According to r²SCAN, the point defect Vac_Te (q = 0) in Sc9Te2 (Cmc2_1, #36) (8b site (0.25, 0.37, 0.99), under Te-rich conditions) has a formation enthalpy of 4.09 eV.

According to r²SCAN, the point defect Vac_O (q = 0) in stillwellite-type BaBAsO5 (6c site (0.15, 0.58, 0.32), under O-rich conditions) has a formation enthalpy of 2.24 eV.

At the r²SCAN level, the point defect Vac_Cu (q = 0) in CuNiBa2P2 (P-6m2, #187) (Cu-rich limit) shows a formation enthalpy of 0.83 eV.

According to r²SCAN+rVV10, a neutral Cd vacancy in CdS (P63mc) (site 2b at 1/3 2/3 0.25, Cd-rich) has a formation enthalpy of 4.37 eV.